DFT results

Within GGA-PBE, Al5P3Sb2 in Cm is found to have a mean atomic volume of 24 Å^3/atom.
Within GGA-PBE, YSc2N3 in I4/mmm is found to have an electronic density of states near the Fermi level (within about 0.2 eV) of 0.020 states/eV per atom.
tetragonal hafnia was studied in GGA-PBEsol, where its theoretical energy band gap equals 4.7 eV. Experimentally, HfO2 (phase not stated) has a band gap of 6.0 eV (gate oxide).
Zr substituting for Ti in rhombohedral BaTiO3 in R3m (under +1% of biaxial strain in the (0001) plane, 1 in 7) was studied in GGA-PBEsol, where its theoretical widest band gap in the vicinity of the Fermi level equals 2.385 eV and its theoretical HOMO-LUMO gap equals 2.385 eV. In experiments on undoped BaTiO3 (tetragonal, P4mm), the band gap is 3.2 eV.
Within GGA-PBEsol, ordered In0.6Al0.4P in I-4m2 (remark: without LO-TO splitting) is found to have a maximum zone-center phonon frequency (no LO-TO splitting) of 423 cm⁻¹.
Within PBE+D3(BJ), a sheet of ScSbSeTe2 in R3m (2 layers) (remark: doubtful) is found to have a WF of 3.3 eV.
AlTiO3(11-20) in R3c (slab thickness = 9.9 Å) was studied in MACE-MPA-0 (machine-learned potential), where its surface energy equals 1.2 J/m^2.
Within GGA-PBEsol, a substitutional C impurity at the N site (C_N) (site 1 of 2) in orthorhombic magnesium silicon nitride (sublattice concentration 1/16) is found to have a total spin magnetic moment of the cell of 1 Bohr magnetons and a maximum local spin moment of 0.302 Bohr magnetons.
Within GGA-PBEsol, a freestanding sheet of ordered WTe0.25S1.75 is found to have an enthalpy of formation of -0.6 eV/atom.
Ge6Si(100) in C2/m (16.3 Å layer with hydrogen surface passivation) was studied in GGA-PBE, where its valence band maximum below the vacuum level equals 4.4 eV.
Within SevenNet-0 (machine-learned potential), Ge3STe2 in Cm (remark: doubtful: it relaxed to a cell whose proportions differ from the given one's by over 8%) is found to have an enthalpy of formation of -0.1 eV/atom.
KNaBi8O12I2 in Immm was studied in SevenNet-0 (machine-learned potential), where its mean atomic volume equals 26 Å^3/atom.